| Compound | Space group | System | Theory | Remark | Result |
|---|---|---|---|---|---|
| AlN in the NaCl (B1) structure containing 37.5% magnesium and 12.5% tungsten on the metal sites | - | stress-free, one quasi-random Al24Mg18W6N48 cell | r²SCAN+rVV10 | not checked against measurements | lattice parameter a 4.194 angstrom |
| reaction MoH2Cp2* → MoH2(Cp)* + (Cp)* on Si-terminated tetragonal MoSi2(112) precovered with 6.1 Cl per nm² | - | 1.65 nm² cell | rev-vdW-DF2 | the surface itself rearranges; the layer rearranges into a higher form than its reference, and a lower one may exist; the search may have missed a lower arrangement of the layer; may include a further rebuilding of the surface; DFT didn't follow the whole path | molybdenum-carbon distance in the activated complex (bond being broken) 2.98 angstrom; imaginary frequency of the transition state (magnitude, rigid slab) 173 1/cm; net adsorbate charge at the transition state from Bader analysis -0.42 e; ΔZPE‡ (forward) -0.09 eV |
| reaction [Ru(C2H3O2)2(H2O)4]⁺(aq) ⇌ [Ru(C2H3O2)2(OH)(H2O)3](aq) + H⁺(aq) | - | ligand, in any protonation state: acetate | ωB97M-V/C-PCM//B3LYP-D4 with no outer waters and a literature proton hydration energy | the same calculation in ωB97M-V/SMD missed its lab check | pKa (25 °C) -2.6 |
| the gas-phase abstraction Mo((CH3)3CN)2Cl2 + CH3 → Mo((CH3)3CN)2Cl + CH3Cl | - | - | r²SCAN-D4//ωB97X-D3(BJ) | the same calculation in ωB97M-V missed its lab check on activation energies; the saddle lies below the separated products | activation enthalpy ΔH‡ at 298 K for the doublet pathway from isolated reactants 72.7 kJ/mol |
| gas-phase dissociative ionization e⁻ + Ti(CH2Ph)Cl3 → Ti(CH2Ph)Cl2 + Cl⁺ + 2 e⁻ | - | - | B2GP-PLYP-D3(BJ)//ωB97X-D3(BJ) | not checked against measurements | minimum energy thermochemically required for the reaction at 0 K 16.90 eV |
| gaseous WEtCl5 | - | name: pentachloro(ethyl)tungsten | G0W0@ωB97X-D3(BJ)//ωB97X-D3(BJ) | not checked against measurements | ionization energy of occupied level 13, counted from the highest, degenerate levels grouped 15.2 eV; ionization energy of occupied level 14, counted from the highest, degenerate levels grouped 16.3 eV; ionization energy of occupied level 15, counted from the highest, degenerate levels grouped 20.8 eV; ionization energy of occupied level 16, counted from the highest, degenerate levels grouped 24.5 eV; ionization energy of occupied level 17, counted from the highest, degenerate levels grouped 24.7 eV; ionization energy of occupied level 18, counted from the highest, degenerate levels grouped 25.1 eV |
| 2H-WSe2 (P63/mmc) with 6.25% of the Se atoms replaced by Te (2.0×10²¹ cm⁻³) | - | bulk layered crystal, periodic array of neutral dopants, at the undoped r2SCAN+rVV10 lattice, no spin-orbit coupling | TASK on r²SCAN+rVV10 geometries | the same calculation in HSE06 missed its lab check | calculated bandgap shift upon doping, measured between the host-like band edges -0.060 eV |
| 4H-SiC | P63mc | B on Si's site next to C on Si's site, in its lowest form at each charge | HSE06 | not checked against measurements | relaxation volume in charge state +1 with the Fermi level at the valence band maximum -12.9 Å³; trace of the relaxation volume tensor for q = +1, EF at the CBM -12.6 Å³; dΔE_f/dε for (001) in-plane biaxial strain (positive in tension), q = +1, εF = 0 at the VBM 293 meV/%; dE_f/dε for uniaxial stress ∥ [100] (ε > 0 in tension, q = +1, EF = E_VBM, min. over orientations) 27 meV/%; upper limit over orientations of the formation energy vs. tensile strain slope, uniaxial stress along [100], charge +1, Fermi energy at the valence band edge 172 meV/% |